Calculated properties

## C6 Hf5 Sc1, (010)-oriented slab, parent-cubic {110} orientation, thickness of about 10 Å, with replacement of the outermost hafnium by zirconium
GGA-PBEsol results
WF: 3.46 eV

## Al1 Cd17 Mg3 Te21 (Cm)
mBEEF results
calculated largest spacing between adjacent energy levels near the Fermi level: 0.966 eV
calculated occupied-unoccupied gap: 0.000 eV

## Au1 Br6 K1 (P1̄), neutral v_K center, 32-site supercell, all Δμ = 0 relative to the elemental phases
PET-OMat-S (machine-learned potential) results
remark: doubtful: it relaxed to a cell whose proportions differ from the given one's by over 8%
ΔE_f: 4.12 eV

## Cu4TiTe4 (I-42m), Bi substituting for Te, 1 in 16
HSE06 hybrid DFT results
remark: doubtful: a missing or small moment may come from starting with too little spin, or none
calculated largest spacing between adjacent energy levels near the Fermi level: 0.944 eV
calculated occupied-unoccupied gap: 0.000 eV
cell spin magnetic moment: 0.000 μ_B
largest atomic spin magnetic moment: 0.000 μ_B

## (112̄0) Hf₂AlC MAX phase surface (P6₃/mmc), 6.5 Å thin film
HSE06 hybrid DFT results
WF: 3.20 eV

## L12 AgCu3 (Pm-3m)
GGA-PBEsol results
remark: doubtful
average Fermi velocity: 8.434 10⁵ m/s

## Al3 As8 In5 (Cm), neutral v_In center (site 2 of 5), 32-site supercell, all Δμ = 0 relative to the elemental phases
r2SCAN meta-GGA results
remark: doubtful
ΔE_f: 3.71 eV

## chalcopyrite-type CuPN₂, Se_N center, substitution level 1/20
GGA-PBEsol results
calculated occupied-unoccupied gap: 0.000 eV